DFT results

In2NAs [R3m], on the lattice of In2NSb / r2SCAN meta-GGA / DOS within ~0.2 eV of E_F: 0.231 states/eV per atom
tetragonal RuTa [P4/mmm, #123], 8 GPa / DFT (PBEsol) / DOS within ~0.2 eV of E_F: 0.969 states/eV per atom / Fermi-surface average of v_F: 5.099 10⁵ m/s
tetragonal NbS [I4_1md, #109] / HSEsol / DOS within ~0.2 eV of E_F: 0.439 states/eV per atom / Fermi-surface average of v_F: 5.827 10⁵ m/s
trigonal In2Pd4Zr3 [P-3m1, #164], 9 GPa / DFT (PBEsol) / DOS within ~0.2 eV of E_F: 0.508 states/eV per atom
tetragonal CrNiPd6 [P4/mmm, #123] / DFT (PBEsol) (remark: not the ground state; doubtful) / DOS within ~0.2 eV of E_F: 1.575 states/eV per atom / spin polarization near E_F: 46.82 % / Voigt–Reuss–Hill shear modulus: 74.53 GPa / VRH-averaged elastic modulus E: 198.5 GPa / C11: 321.0 GPa / C12: 108.4 GPa
LiB [P63/mmc], on the lattice of RhB / WC / DOS within ~0.2 eV of E_F: 0.548 states/eV per atom / Fermi-surface average of v_F: 5.497 10⁵ m/s
CrB-type BNi / r2SCAN meta-GGA / DOS within ~0.2 eV of E_F: 0.269 states/eV per atom / Fermi-surface average of v_F: 4.813 10⁵ m/s
hexagonal Au2Bi2In [P6_3/mmc, #194] / DFT-LDA / DOS within ~0.2 eV of E_F: 0.368 states/eV per atom